Computed values

rutile TiO2(110) slab chlorinated to 2.6 terminal Cl and 2.6 bridging Cl per square nanometer, etch step *TiCl2 + *O + HF(g) + HF(g) → *TiCl2-F + *O-H + HF(g), where F is shared with Ti (HF splitting its H-F bond over TiCl2 and O, with a second HF as the proton's relay), at a site where one Ti atom starts bonded to O at 1.83, O at 1.84, O at 1.96, O at 2.01, Cl at 2.47, Cl at 2.50 Å, 1.15 nm² cell; r²SCAN+rVV10 (remark: includes the strain of a crowded layer; sensitive to the slab's thickness; the saddle covers only a later part of the step); Bader charge of the reacting Ti atom at the transition state: 2.28 e; Bader charge of the reacting O atom at the transition state: -1.27 e